1. clean monoclinic HfO2(001), ordered monolayer of the phosphonic acid C11H26NO3P (R-PO(OH)2 → RPO3H* + H*, R = 11-aminoundecyl, H* on a surface anion), surface density 2.53 molecules per nm², 2 in each cell: BEEF-vdW on rev-vdW-DF2 geometries (remark: not checked against measurements; the surface may rebuild to a lower form; protons moved, so the layer isn't quite the equation's product; includes a rearrangement of the surface) per-molecule reaction energy ΔEr (from the uncoated surface and gaseous reactant, ΔEr < 0 favorable) -3.56 eV
2. bare NiAl(110), ordered monolayer of the thiol C11H24S (R-SH → RS* + ½ H2, R = undecyl), 3.46 molecules per nm², 2 per cell: BEEF-vdW on rev-vdW-DF2 geometries (remark: not checked against measurements) per-molecule reaction energy ΔEr (from the uncoated surface and gaseous reactant, ΔEr < 0 favorable) -1.63 eV, work function of the unfunctionalized surface 4.89 eV
3. bare w-ZnO(10-10), ordered monolayer of the thiol C7H8S (R-SH → RS* + H*, R = benzyl, H* on a surface anion), surface density 2.39 molecules per nm², 2 in each cell: rev-vdW-DF2 (remark: not checked against measurements) per-molecule reaction energy ΔEr (from the uncoated surface and gaseous reactant, ΔEr < 0 favorable) -2.42 eV, grafting energy per unit area from the vapour onto the ungrafted surface (negative = favourable) -5.8 eV/nm²
4. clean Ta(110), ordered monolayer of the alkyne C14H26 (R-C≡CH → RCC* + ½ H2, R = dodecyl), surface density 3.72 molecules per nm², 2 in each cell: rev-vdW-DF2 (remark: not checked against measurements) per-molecule reaction energy ΔEr (from the uncoated surface and gaseous reactant, ΔEr < 0 favorable) -4.94 eV, grafting energy per unit area from the vapour onto the ungrafted surface (negative = favourable) -18.4 eV/nm², work function of the unfunctionalized surface 5.06 eV
5. pristine TiN(100), ordered monolayer of the carboxylic acid C7HF5O2 (R-COOH → RCOO* + ½ H2, R = pentafluorophenyl), surface density 2.8 molecules per nm², 1 in each cell: optB88-vdW on rev-vdW-DF2 geometries (remark: not checked against measurements) per-molecule reaction energy ΔEr (from the uncoated surface and gaseous reactant, ΔEr < 0 favorable) -2.95 eV
6. bare β-Mo2N(001), ordered monolayer of the thiol C12H26S (R-SH → RS* + ½ H2, R = dodecyl), 5.54 molecules per nm², 1 per cell: BEEF-vdW on rev-vdW-DF2 geometries (remark: not checked against measurements; r2SCAN+rVV10's magnetism here may be an artefact; the uncoated surface has a lower, rebuilt form) per-molecule reaction energy ΔEr (from the uncoated surface and gaseous reactant, ΔEr < 0 favorable) -2.25 eV
7. clean Rh(111), ordered monolayer of the alcohol C4H10O (R-OH → RO* + ½ H2, R = butyl), surface density 4.02 molecules per nm², 1 in each cell: optB88-vdW on rev-vdW-DF2 geometries (remark: not checked against measurements) per-molecule reaction energy ΔEr (from the uncoated surface and gaseous reactant, ΔEr < 0 favorable) -0.78 eV
8. bare tetragonal SrTiO3(001), SrO-ended, ordered monolayer of the phosphonic acid C8H19O3P (R-PO(OH)2 → RPO3H* + H*, R = octyl, H* on a surface anion), surface density 3.3 molecules per nm², 1 in each cell: r2SCAN+rVV10 on rev-vdW-DF2 geometries (remark: not checked against measurements) per-molecule reaction energy ΔEr (from the uncoated surface and gaseous reactant, ΔEr < 0 favorable) -3.67 eV
9. pristine GaN(10-10), ordered monolayer of the thiol C6H6S (R-SH → RS* + H*, R = phenyl, H* on a surface anion), surface density 4.06 molecules per nm², 2 in each cell: BEEF-vdW on rev-vdW-DF2 geometries (remark: not checked against measurements) per-molecule reaction energy ΔEr (from the uncoated surface and gaseous reactant, ΔEr < 0 favorable) -2.63 eV
10. α-quartz SiO2(10-10) with 7.6 vicinal silanols per nm², ordered monolayer of the aminosilane C16H37NSi (O-H* + R-SiMe2(NMe2) → O-SiMe2R* + HNMe2, R = dodecyl), surface density 2.55 molecules per nm², 2 in each cell: rev-vdW-DF2 (remark: not checked against measurements) per-molecule reaction energy ΔEr (from the uncoated surface and gaseous reactant, ΔEr < 0 favorable) -1.41 eV, grafting energy per unit area from the vapour onto the ungrafted surface (negative = favourable) -3.6 eV/nm²
11. clean Ni(111), ordered monolayer of the thiol C11H22S (R-SH → RS* + ½ H2, R = undec-10-enyl), surface density 3.85 molecules per nm², 1 in each cell: optB88-vdW on rev-vdW-DF2 geometries (remark: not checked against measurements) per-molecule reaction energy ΔEr (from the uncoated surface and gaseous reactant, ΔEr < 0 favorable) -2.78 eV
12. clean Ag(111), ordered monolayer of the phosphonic acid C12H24F3O3P (R-PO(OH)2 → RPO3H* + ½ H2, R = 12,12,12-trifluorododecyl), surface density 3.47 molecules per nm², 1 in each cell: r2SCAN+rVV10 on rev-vdW-DF2 geometries (remark: not checked against measurements) per-molecule reaction energy ΔEr (from the uncoated surface and gaseous reactant, ΔEr < 0 favorable) -2.31 eV, work function of the unfunctionalized surface 4.56 eV
13. 4H-SiC(0001), with one OH on each top Si atom, ordered monolayer of the silanetriol C7H10O3Si (O-H* + R-Si(OH)3 → O-Si(OH)2R* + H2O, R = benzyl), 4.88 molecules per nm², 2 per cell: r2SCAN+rVV10 on rev-vdW-DF2 geometries (remark: not checked against measurements; on the hexagonally stacked one of this polytype's two terraces; the silanes aren't cross-linked) per-molecule reaction energy ΔEr (from the uncoated surface and gaseous reactant, ΔEr < 0 favorable) -0.07 eV
14. clean Pt(111), ordered monolayer of the phosphonic acid C6H6F9O3P (R-PO(OH)2 → RPO3H* + ½ H2, R = 1H,1H,2H,2H-perfluorohexyl), surface density 2.5 molecules per nm², 1 in each cell: rev-vdW-DF2 (remark: not checked against measurements) per-molecule reaction energy ΔEr (from the uncoated surface and gaseous reactant, ΔEr < 0 favorable) -1.20 eV, grafting energy per unit area from the vapour onto the ungrafted surface (negative = favourable) -3.0 eV/nm², work function of the unfunctionalized surface 5.97 eV
15. bare CoSi2(111), ending in a Si-Co-Si trilayer, ordered monolayer of the carboxylic acid C5H10O2 (R-COOH → RCOO* + ½ H2, R = butyl), surface density 3.28 molecules per nm², 2 in each cell: r2SCAN+rVV10 on rev-vdW-DF2 geometries (remark: not checked against measurements) per-molecule reaction energy ΔEr (from the uncoated surface and gaseous reactant, ΔEr < 0 favorable) -1.51 eV, work function of the unfunctionalized surface 5.34 eV
16. bare Co(0001), ordered monolayer of the phosphonic acid C12H11O3P (R-PO(OH)2 → RPO3H* + ½ H2, R = biphenyl-4-yl), 3.81 molecules per nm², 2 per cell: rev-vdW-DF2 (remark: not checked against measurements) per-molecule reaction energy ΔEr (from the uncoated surface and gaseous reactant, ΔEr < 0 favorable) -2.27 eV, grafting energy per unit area from the vapour onto the ungrafted surface (negative = favourable) -8.6 eV/nm², work function of the unfunctionalized surface 5.23 eV